DFT results

compound & space group & system & theory & remark & result & expt. \\
\hline
TiTaNbCo9 & Amm2 & +1% uniaxial strain parallel to [100] & PBE & doubtful & electronic density of states near the Fermi level (within about 0.4 eV) 1.125 states/eV per atom; spin polarization near EF -29.75 %; largest local spin magnetic moment μ_spin 0.675 Bohr magnetons; strain-induced change in total energy 0.579 meV/atom & - \\
MoAl5 & R-3c & - & PBEsol & - & electronic density of states near the Fermi level (within about 0.4 eV) 0.249 states/eV per atom & - \\
NbSi7C8 & R3m & - & PBE & - & electronic density of states near the Fermi level (within about 0.4 eV) 0.155 states/eV per atom & - \\
ordered Si1.5Ge0.5C & Cm & at p = 3 GPa & GFN1-xTB (tight binding) & - & electronic density of states near the Fermi level (within about 0.4 eV) 0.197 states/eV per atom & - \\
tetragonal SnO & - & relaxed from Cmce form 2 & LDA & - & electronic density of states near the Fermi level (within about 0.4 eV) 0.055 states/eV per atom & - \\
TaTiCo6Al4 & Pmm2 & -1.5% (001) biaxial strain & PBE & - & electronic density of states near the Fermi level (within about 0.4 eV) 0.539 states/eV per atom; spin polarization near EF 25.57 %; largest local spin magnetic moment μ_spin 0.606 Bohr magnetons; strain-induced change in total energy 4.986 meV/atom; average in-plane stress (σxx + σyy)/2 (tensile > 0) -4.064 GPa & - \\
Mo5Ge3 & I4/mcm & -0.8% (001) biaxial strain & PBE & - & electronic density of states near the Fermi level (within about 0.4 eV) 0.687 states/eV per atom; strain-induced change in total energy 2.584 meV/atom; average in-plane stress (σxx + σyy)/2 (tensile > 0) -3.554 GPa & - \\
CoAl & R-3m & without spin polarization & PBE & - & electronic density of states near the Fermi level (within about 0.4 eV) 1.019 states/eV per atom & - \\
HfV3Si8 & Amm2 & -0.75% uniaxial strain parallel to [001] & PBE & - & electronic density of states near the Fermi level (within about 0.4 eV) 0.549 states/eV per atom & - \\
HfTi2C3 & C2/m & -2% uniaxial strain parallel to [100] & PBEsol & doubtful: the k-mesh, or the interpolation on it, may be too coarse & electronic density of states near the Fermi level (within about 0.4 eV) 0.159 states/eV per atom & - \\
Ag6Cu6Sn3Sb & Pmm2 & -1.5% (001) biaxial strain & LDA & doubtful & electronic density of states near the Fermi level (within about 0.4 eV) 0.257 states/eV per atom & - \\
LuW6Sn6 & P6/mmm & - & r²SCAN & - & electronic density of states near the Fermi level (within about 0.4 eV) 0.484 states/eV per atom & - \\
ordered Hf0.75Zr0.25Mo2 & R3m & +0.8% (0001) biaxial strain & PBEsol & - & electronic density of states near the Fermi level (within about 0.4 eV) 0.597 states/eV per atom; strain-induced change in total energy 2.083 meV/atom; average in-plane stress (σxx + σyy)/2 (tensile > 0) 2.356 GPa & - \\
Au2CuSn3 & Cm & - & PBEsol+D3(BJ) & doubtful & electronic density of states near the Fermi level (within about 0.4 eV) 0.382 states/eV per atom & - \\
L11 CoPt & - & ferromagnetic (10-11) planes stacked antiferromagnetically & PBE & - & electronic density of states near the Fermi level (within about 0.4 eV) 1.618 states/eV per atom; largest local spin magnetic moment μ_spin 1.589 Bohr magnetons & CoPt (CuAuI type, P4/mmm): ordered moment = 1.6 μB (for Co, atomically ordered) \\
LaYCuO4 & Aem2 & +1.2% (010) biaxial strain & PBE & - & electronic density of states near the Fermi level (within about 0.4 eV) 0.155 states/eV per atom; strain-induced change in total energy 2.380 meV/atom; average in-plane stress (σxx + σyy)/2 (tensile > 0) 2.579 GPa & - \\